At the r2SCAN level, V at the Σ19 (116)[1-10] symmetric tilt grain boundary in bcc Mo (solute on the Mo site 3.8 Å away from the interface plane, boundary area of 0.61 nm² per solute atom) (remark: this method missed its lab check) shows a solute segregation energy, referenced to a substitutional site in bulk Mo (negative values favour segregation) of 0.03 eV.